Computed values

1. Mn4Hf2Si5 (Ibam, #72), (011)-oriented surface: r2SCAN (remark: on (011), N next to Hf, H to Hf and Mn) E_FS(NH3 dissociation, adjacent fragments, r²SCAN) -2.11 eV
2. langbeinite-type W3Mg2Rb2O12, (111)-oriented surface: r2SCAN surface formation energy 0.60 J m-2
3. Bi2Sr2O2Se3 (C2/m, #12): the study of doping limits (r²SCAN, against HSE06's band edges) n-type pinning energy below the CBM 0.15 eV, lowest Fermi level attainable by p-type doping, referenced to the VBM -0.08 eV
4. Nb5ZnS12 (P2/c, #13): r²SCAN+rVV10 ΔH_f -1.01 eV per atom
5. BaSc2IrGe (P4/nmm): r2SCAN bulk elastic modulus 21 GPa
6. ordered Rb0.5K0.5LiO (C2/m, #12): HSE06 calculated smallest valence-to-conduction band separation at the same k-point 4.10 eV
7. Pd3CsSe3 (Fmmm, #69), (001)-oriented surface, slab: large: RPBE (remark: relaxed again to a c axis 8% longer than its try's) OH adsorption energy using the revised PBE functional of Hammer, Hansen and Nørskov 1.26 eV, OOH adsorption energy using the revised PBE functional of Hammer, Hansen and Nørskov 4.27 eV, E_ads(OH) − E_ads(OOH) (RPBE) -3.02 eV
8. PdAsP (Pbcn, #60): r2SCAN ΔH_f -0.32 eV per atom
9. Ir2ScY (Fm-3m, #225): r2SCAN magnetic moment per atom 0.00 μB per atom
10. Sc3GeS2 (I4/mmm, #139), (001)-oriented surface: r2SCAN (remark: on (001), next to Sc) H2 dissociation barrier starting from the gas-phase molecule at the r2SCAN level 1.56 eV, r2SCAN H2* dissociation barrier 1.68 eV, E_TS for H2 dissociation in r2SCAN 1.56 eV, E_FS(H2 dissociation, adjacent fragments, r²SCAN) 1.25 eV
11. Pd3AsS5 (P212121, #19): r2SCAN average volume per atom 18.6 Å³ per atom
12. Mg2SrAs2 (P63/mmc, #194): HSE06 with spin-orbit coupling where it matters, averaged at 300 K, over all directions direction-averaged hole mass from HSE06 0.41 mₑ
13. SnGeSe2 (R3m): r²SCAN+rVV10 ρ_calc 5.79 g/cm3, formation energy ΔE_cp relative to the most competing phases 64 meV per atom, cohesive energy per atom 3.53 eV per atom
14. InScAu2O4 (P-3m1, #164): HSE06 calculated smallest valence-to-conduction band separation at the same k-point 2.91 eV, calculated band gap with SOC 1.29 eV, ρ_calc 8.98 g/cm3, formation energy ΔE_cp relative to the most competing phases 23 meV per atom
15. BaLaHOF2 (P4/nmm): r²SCAN+rVV10 modulus of rigidity (G) 36 GPa, Young's modulus E 92 GPa
16. AuAg2 (Cmcm, #63): r²SCAN+D4 modulus of rigidity (G) 27 GPa, Young's modulus E 75 GPa
17. In3Sc8Ca3S16 (R-3m, #166), (0001)-oriented surface: r²SCAN+rVV10 surface formation energy 0.20 J m-2
18. PaNi (Cmcm), (130) surface, no spin: r2SCAN work function 3.34 eV
19. BaMn4O8 (I4/m): r2SCAN magnetic moment per atom 0.00 μB per atom
20. WIr2 (Pnma): r2SCAN magnetic moment per atom 0.00 μB per atom
21. Sn2Sc9N8 (P-3m1, #164), (0001)-oriented surface: r²SCAN+rVV10 surface formation energy 0.86 J m-2
22. Cu5Sn4 (Imm2): r2SCAN modulus of rigidity (G) 39 GPa, Young's modulus E 103 GPa
23. CaBeF4 (I41/amd): r²SCAN+U, scaled to measurement photoluminescence (PL) emission energy of divalent manganese from r2SCAN with a Hubbard U correction 2.62 eV
24. In3BO6 (Pnma, #62): HSE06 calculated E_g 3.20 eV